First-principles data

| formula | symmetry | theory | formation energy [eV/atom] |
|---|---|---|---|
| Pb4SSe2Te | Pmm2, #25 | rev-vdW-DF2 | -0.52 |
| Mn2NdCaO6 | Pmn21, #31 | PBE+U | -2.76 |